Relaxed structures from a DFT study of HI adsorbed on Ru(0001) precovered with 0.6 cymene per nm²

They can include metastable forms and reference structures, such as a clean host or a free molecule. Learned potentials proposed many of the starting structures, and made any amorphous part.

A slab (C10H15IRu100), relaxed in rev-vdW-DF2 with the first 50 atoms held:
126
Lattice="13.5531 0 0 -6.7765 11.7373 0 0 0 25" pbc="T T F"
Ru 0 1.565 6
Ru 2.711 1.565 6
Ru 5.421 1.565 6
Ru 8.132 1.565 6
Ru 10.842 1.565 6
Ru -1.355 3.912 6
Ru 1.355 3.912 6
Ru 4.066 3.912 6
Ru 6.777 3.912 6
Ru 9.487 3.912 6
Ru -2.711 6.26 6
Ru 0 6.26 6
Ru 2.711 6.26 6
Ru 5.421 6.26 6
Ru 8.132 6.26 6
Ru -4.066 8.607 6
Ru -1.355 8.607 6
Ru 1.355 8.607 6
Ru 4.066 8.607 6
Ru 6.776 8.607 6
Ru -5.421 10.955 6
Ru -2.711 10.955 6
Ru 0 10.955 6
Ru 2.711 10.955 6
Ru 5.421 10.955 6
Ru 1.355 0.782 8.138
Ru 4.066 0.782 8.138
Ru 6.777 0.782 8.138
Ru 9.487 0.782 8.138
Ru 12.198 0.782 8.138
Ru 0 3.13 8.138
Ru 2.711 3.13 8.138
Ru 5.421 3.13 8.138
Ru 8.132 3.13 8.138
Ru 10.843 3.13 8.138
Ru -1.355 5.477 8.138
Ru 1.355 5.477 8.138
Ru 4.066 5.477 8.138
Ru 6.777 5.477 8.138
Ru 9.487 5.477 8.138
Ru -2.711 7.825 8.138
Ru 0 7.825 8.138
Ru 2.711 7.825 8.138
Ru 5.421 7.825 8.138
Ru 8.132 7.825 8.138
Ru -4.066 10.172 8.138
Ru -1.355 10.172 8.138
Ru 1.355 10.172 8.138
Ru 4.066 10.172 8.138
Ru 6.777 10.172 8.138
Ru 0 1.567 10.277
Ru 2.708 1.565 10.274
Ru 5.416 1.57 10.273
Ru 8.136 1.57 10.276
Ru 10.84 1.565 10.252
Ru -1.352 3.917 10.281
Ru 1.363 3.916 10.286
Ru 4.069 3.912 10.277
Ru 6.775 3.914 10.284
Ru 9.488 3.907 10.285
Ru -2.712 6.259 10.264
Ru 0.005 6.262 10.273
Ru 2.712 6.262 10.272
Ru 5.422 6.261 10.275
Ru 8.133 6.26 10.271
Ru -4.073 8.608 10.279
Ru -1.358 8.615 10.271
Ru 1.361 8.612 10.288
Ru 4.065 8.606 10.286
Ru 6.781 8.604 10.279
Ru -2.709 10.949 10.264
Ru -0.004 10.948 10.262
Ru -5.42 10.959 10.268
Ru 2.716 10.961 10.279
Ru 5.417 10.954 10.272
Ru 1.393 0.762 12.33
Ru 4.057 0.78 12.338
Ru 6.731 0.769 12.33
Ru 2.727 3.125 12.337
Ru 5.415 3.132 12.338
Ru 8.092 3.155 12.348
Ru -1.354 5.468 12.313
Ru 1.375 5.479 12.335
Ru 4.067 5.479 12.342
Ru 6.784 5.475 12.342
Ru 9.469 5.494 12.331
Ru 2.725 7.821 12.341
Ru 5.426 7.829 12.34
Ru 8.118 7.819 12.341
Ru 6.809 10.145 12.331
Ru -4.084 10.194 12.335
Ru -1.365 10.22 12.339
Ru 1.342 10.16 12.333
Ru 9.431 0.77 12.435
Ru 12.225 0.768 12.354
Ru 0.052 3.156 12.352
Ru 10.846 3.154 12.385
Ru -2.736 7.826 12.371
Ru 0.024 7.823 12.374
Ru 4.074 10.123 12.358
C 10.803 0.045 14.361
C 12.011 0.845 14.499
C 9.408 2.051 14.468
H 0.426 2.991 14.491
C 9.484 0.614 14.578
H 6.697 0.915 14.567
C 11.887 2.279 14.609
C 10.597 2.886 14.555
H 4.138 10.708 14.604
H 8.461 2.537 14.744
I -1.37 8.119 14.687
H 1.488 10.592 14.714
H 12.894 0.37 14.937
H 10.478 3.89 14.971
C -0.497 3.063 15.131
H -0.735 4.127 15.26
C 1.666 11.517 15.321
C 7.108 0.487 15.511
H -1.36 6.612 15.58
H -0.43 11.527 15.887
H -0.166 2.643 16.098
H 7.192 1.325 16.222
H 3.118 10.453 16.585
C 2.213 11.067 16.686
H 1.457 10.469 17.218
H 9.234 0.204 17.31

A slab (C10H15IRu100), relaxed in rev-vdW-DF2 with the first 50 atoms held:
126
Lattice="13.5531 0 0 -6.7765 11.7373 0 0 0 25" pbc="T T F"
Ru 0 1.565 6
Ru 2.711 1.565 6
Ru 5.421 1.565 6
Ru 8.132 1.565 6
Ru 10.842 1.565 6
Ru -1.355 3.912 6
Ru 1.355 3.912 6
Ru 4.066 3.912 6
Ru 6.777 3.912 6
Ru 9.487 3.912 6
Ru -2.711 6.26 6
Ru 0 6.26 6
Ru 2.711 6.26 6
Ru 5.421 6.26 6
Ru 8.132 6.26 6
Ru -4.066 8.607 6
Ru -1.355 8.607 6
Ru 1.355 8.607 6
Ru 4.066 8.607 6
Ru 6.776 8.607 6
Ru -5.421 10.955 6
Ru -2.711 10.955 6
Ru 0 10.955 6
Ru 2.711 10.955 6
Ru 5.421 10.955 6
Ru 1.355 0.782 8.138
Ru 4.066 0.782 8.138
Ru 6.777 0.782 8.138
Ru 9.487 0.782 8.138
Ru 12.198 0.782 8.138
Ru 0 3.13 8.138
Ru 2.711 3.13 8.138
Ru 5.421 3.13 8.138
Ru 8.132 3.13 8.138
Ru 10.843 3.13 8.138
Ru -1.355 5.477 8.138
Ru 1.355 5.477 8.138
Ru 4.066 5.477 8.138
Ru 6.777 5.477 8.138
Ru 9.487 5.477 8.138
Ru -2.711 7.825 8.138
Ru 0 7.825 8.138
Ru 2.711 7.825 8.138
Ru 5.421 7.825 8.138
Ru 8.132 7.825 8.138
Ru -4.066 10.172 8.138
Ru -1.355 10.172 8.138
Ru 1.355 10.172 8.138
Ru 4.066 10.172 8.138
Ru 6.777 10.172 8.138
Ru -1.358 8.608 10.247
Ru 0.01 1.571 10.271
Ru 2.713 1.563 10.274
Ru 5.415 1.565 10.269
Ru 8.121 1.572 10.271
Ru 10.841 1.563 10.266
Ru -1.356 3.913 10.292
Ru 1.357 3.915 10.28
Ru 4.069 3.915 10.268
Ru 6.776 3.916 10.274
Ru 9.486 3.913 10.281
Ru -2.708 6.267 10.276
Ru -0.001 6.26 10.274
Ru 2.708 6.259 10.267
Ru 5.424 6.257 10.276
Ru 8.125 6.265 10.263
Ru -4.066 8.603 10.277
Ru 1.355 8.61 10.276
Ru 4.066 8.595 10.277
Ru 6.775 8.607 10.274
Ru 5.425 10.949 10.28
Ru -5.429 10.958 10.284
Ru -2.71 10.959 10.275
Ru 0.002 10.951 10.275
Ru 2.706 10.953 10.289
Ru 1.363 0.805 12.332
Ru 4.068 0.829 12.331
Ru 6.768 0.825 12.325
Ru 9.458 0.794 12.349
Ru 12.225 0.791 12.346
Ru 0.03 3.136 12.339
Ru 2.715 3.128 12.34
Ru 5.42 3.131 12.338
Ru 8.109 3.138 12.337
Ru 1.387 5.444 12.332
Ru 4.071 5.473 12.337
Ru 6.778 5.476 12.343
Ru 2.747 7.795 12.328
Ru 5.436 7.81 12.341
Ru 8.098 7.802 12.33
Ru 6.788 10.146 12.334
Ru 10.836 3.145 12.35
Ru -1.33 5.437 12.365
Ru 9.444 5.465 12.351
Ru -2.73 7.819 12.362
Ru 0.041 7.798 12.415
Ru 4.067 10.145 12.354
Ru -4.105 10.198 12.36
Ru -1.353 10.215 12.367
Ru 1.359 10.175 12.35
H 10.809 4.662 13.434
H -4.455 10.383 14.21
C 0.007 9.333 14.393
C -1.195 7.209 14.455
C -2.469 7.907 14.523
C -1.245 10.06 14.53
I 10.854 0.016 14.578
C 0.064 7.896 14.564
C -2.492 9.349 14.612
H 0.92 9.894 14.665
H -1.204 6.15 14.75
H -3.303 7.343 14.94
H -1.18 11.072 14.93
H 2.181 7.723 14.997
H 3.823 0.377 15.121
H 1.284 6.185 15.088
C -3.749 10.066 15.08
C 1.22 7.267 15.295
H 8.488 8.324 15.334
C -3.482 11.402 15.776
C -4.688 9.184 15.909
H 2.338 0.134 16.046
H -5.564 9.773 16.217
H 1.102 7.404 16.386
H -2.892 11.255 16.694
H -4.179 8.814 16.814

A slab (C10H15IRu100), relaxed in rev-vdW-DF2 with the first 50 atoms held:
126
Lattice="13.5531 0 0 -6.7765 11.7373 0 0 0 25" pbc="T T F"
Ru 0 1.565 6
Ru 2.711 1.565 6
Ru 5.421 1.565 6
Ru 8.132 1.565 6
Ru 10.842 1.565 6
Ru -1.355 3.912 6
Ru 1.355 3.912 6
Ru 4.066 3.912 6
Ru 6.777 3.912 6
Ru 9.487 3.912 6
Ru -2.711 6.26 6
Ru 0 6.26 6
Ru 2.711 6.26 6
Ru 5.421 6.26 6
Ru 8.132 6.26 6
Ru -4.066 8.607 6
Ru -1.355 8.607 6
Ru 1.355 8.607 6
Ru 4.066 8.607 6
Ru 6.776 8.607 6
Ru -5.421 10.955 6
Ru -2.711 10.955 6
Ru 0 10.955 6
Ru 2.711 10.955 6
Ru 5.421 10.955 6
Ru 1.355 0.782 8.138
Ru 4.066 0.782 8.138
Ru 6.777 0.782 8.138
Ru 9.487 0.782 8.138
Ru 12.198 0.782 8.138
Ru 0 3.13 8.138
Ru 2.711 3.13 8.138
Ru 5.421 3.13 8.138
Ru 8.132 3.13 8.138
Ru 10.843 3.13 8.138
Ru -1.355 5.477 8.138
Ru 1.355 5.477 8.138
Ru 4.066 5.477 8.138
Ru 6.777 5.477 8.138
Ru 9.487 5.477 8.138
Ru -2.711 7.825 8.138
Ru 0 7.825 8.138
Ru 2.711 7.825 8.138
Ru 5.421 7.825 8.138
Ru 8.132 7.825 8.138
Ru -4.066 10.172 8.138
Ru -1.355 10.172 8.138
Ru 1.355 10.172 8.138
Ru 4.066 10.172 8.138
Ru 6.777 10.172 8.138
Ru 0 1.56 10.269
Ru 2.707 1.566 10.265
Ru 5.426 1.572 10.275
Ru 8.131 1.568 10.271
Ru 10.847 1.565 10.265
Ru -1.355 3.912 10.279
Ru 1.352 3.914 10.278
Ru 4.069 3.914 10.279
Ru 6.772 3.913 10.251
Ru 9.487 3.914 10.279
Ru -2.707 6.263 10.283
Ru 0.005 6.258 10.273
Ru 2.712 6.261 10.278
Ru 5.424 6.254 10.281
Ru 8.135 6.264 10.273
Ru -4.075 8.61 10.28
Ru -1.356 8.618 10.274
Ru 1.369 8.612 10.278
Ru 4.068 8.607 10.279
Ru 6.782 8.606 10.27
Ru 0 10.949 10.28
Ru -5.423 10.959 10.275
Ru -2.71 10.956 10.277
Ru 2.714 10.956 10.277
Ru 5.422 10.955 10.273
Ru 1.35 0.771 12.335
Ru 4.039 0.75 12.336
Ru 9.52 0.756 12.33
Ru 12.199 0.785 12.34
Ru -0.008 3.127 12.339
Ru 2.665 3.12 12.334
Ru 10.877 3.107 12.331
Ru -1.336 5.417 12.323
Ru 1.361 5.467 12.335
Ru 4.024 5.502 12.349
Ru 9.53 5.488 12.35
Ru 2.735 7.816 12.339
Ru 5.418 7.854 12.333
Ru 8.112 7.867 12.332
Ru -4.086 10.186 12.336
Ru -1.36 10.23 12.346
Ru 1.377 10.196 12.336
Ru 4.07 10.17 12.342
Ru 6.777 10.168 12.341
Ru 6.788 0.733 12.353
Ru 5.365 3.115 12.434
Ru 8.157 3.119 12.352
Ru 6.781 5.502 12.386
Ru -2.727 7.849 12.363
Ru 0.032 7.832 12.363
C 6.733 2.401 14.362
H 9.9 5.343 14.438
H 2.623 3.234 14.544
C 7.938 3.207 14.493
C 5.328 4.402 14.468
H 6.848 1.328 14.608
C 5.411 2.965 14.577
C 7.807 4.642 14.59
C 6.512 5.244 14.55
H 4.217 1.19 14.731
H 4.379 4.883 14.747
I -1.329 8.027 14.679
H 8.822 2.74 14.937
H 6.392 6.25 14.962
C 8.978 5.438 15.085
H 8.741 6.503 15.198
C 4.376 2.126 15.322
H -1.305 6.441 15.393
C 3.029 2.813 15.494
H 2.274 2.102 15.858
H 9.326 5.032 16.054
H 3.089 3.655 16.203
H 5.84 1.111 16.614
C 4.92 1.706 16.699
H 4.173 1.099 17.232
H 5.141 2.594 17.312

A slab (C10H15IRu100), relaxed in rev-vdW-DF2 with the first 50 atoms held:
126
Lattice="13.5531 0 0 -6.7765 11.7373 0 0 0 25" pbc="T T F"
Ru 0 1.565 6
Ru 2.711 1.565 6
Ru 5.421 1.565 6
Ru 8.132 1.565 6
Ru 10.842 1.565 6
Ru -1.355 3.912 6
Ru 1.355 3.912 6
Ru 4.066 3.912 6
Ru 6.777 3.912 6
Ru 9.487 3.912 6
Ru -2.711 6.26 6
Ru 0 6.26 6
Ru 2.711 6.26 6
Ru 5.421 6.26 6
Ru 8.132 6.26 6
Ru -4.066 8.607 6
Ru -1.355 8.607 6
Ru 1.355 8.607 6
Ru 4.066 8.607 6
Ru 6.776 8.607 6
Ru -5.421 10.955 6
Ru -2.711 10.955 6
Ru 0 10.955 6
Ru 2.711 10.955 6
Ru 5.421 10.955 6
Ru 1.355 0.782 8.138
Ru 4.066 0.782 8.138
Ru 6.777 0.782 8.138
Ru 9.487 0.782 8.138
Ru 12.198 0.782 8.138
Ru 0 3.13 8.138
Ru 2.711 3.13 8.138
Ru 5.421 3.13 8.138
Ru 8.132 3.13 8.138
Ru 10.843 3.13 8.138
Ru -1.355 5.477 8.138
Ru 1.355 5.477 8.138
Ru 4.066 5.477 8.138
Ru 6.777 5.477 8.138
Ru 9.487 5.477 8.138
Ru -2.711 7.825 8.138
Ru 0 7.825 8.138
Ru 2.711 7.825 8.138
Ru 5.421 7.825 8.138
Ru 8.132 7.825 8.138
Ru -4.066 10.172 8.138
Ru -1.355 10.172 8.138
Ru 1.355 10.172 8.138
Ru 4.066 10.172 8.138
Ru 6.777 10.172 8.138
Ru 5.419 6.262 10.247
Ru 0.001 1.563 10.272
Ru 2.709 1.563 10.279
Ru 5.417 1.566 10.283
Ru 8.137 1.569 10.274
Ru 10.84 1.564 10.273
Ru -1.357 3.914 10.269
Ru 1.35 3.914 10.273
Ru 4.07 3.915 10.275
Ru 6.771 3.912 10.278
Ru 9.478 3.921 10.266
Ru -2.712 6.258 10.274
Ru -0.003 6.262 10.274
Ru 2.71 6.257 10.278
Ru 8.132 6.264 10.278
Ru -4.065 8.61 10.284
Ru -1.357 8.608 10.277
Ru 1.349 8.608 10.283
Ru 4.065 8.612 10.281
Ru 6.778 8.605 10.281
Ru 5.419 10.948 10.27
Ru -5.422 10.957 10.272
Ru -2.711 10.956 10.274
Ru -0.004 10.955 10.274
Ru 2.713 10.961 10.267
Ru 1.374 0.776 12.339
Ru 4.06 0.79 12.341
Ru 6.784 0.785 12.34
Ru 9.44 0.754 12.348
Ru 2.686 3.104 12.333
Ru 8.136 3.102 12.325
Ru 0.05 3.157 12.325
Ru -1.347 5.495 12.341
Ru 1.316 5.459 12.33
Ru 9.525 5.483 12.328
Ru -2.709 7.817 12.343
Ru -0.024 7.822 12.337
Ru -4.075 10.174 12.342
Ru -1.354 10.172 12.339
Ru 1.348 10.195 12.333
Ru 4.054 10.199 12.325
Ru 6.799 10.198 12.33
Ru 12.203 0.755 12.371
Ru 5.425 3.077 12.355
Ru 10.824 3.147 12.364
Ru 4.038 5.458 12.363
Ru 6.816 5.456 12.405
Ru 8.178 7.848 12.354
Ru 2.668 7.851 12.364
Ru 5.424 7.861 12.366
H 2.278 8.029 14.2
C 5.489 4.804 14.413
C 6.732 6.907 14.417
C 4.234 5.525 14.523
C 6.766 5.469 14.549
C 5.495 7.658 14.529
C 4.232 6.966 14.603
I 11.432 1.923 14.686
H 5.458 3.736 14.688
H 7.653 7.45 14.693
H 3.39 4.971 14.932
H 5.574 8.665 14.937
H 7.96 3.728 15.027
H 8.865 5.266 15.04
C 2.984 7.7 15.068
H 3.811 9.733 15.113
H -0.714 2.739 15.266
C 7.895 4.8 15.287
H 1.644 5.977 15.317
C 3.268 9.031 15.768
C 2.031 6.831 15.895
H 2.317 9.514 16.034
H 1.161 7.431 16.198
H 7.742 4.88 16.379
H 3.853 8.873 16.688
H 2.532 6.454 16.801
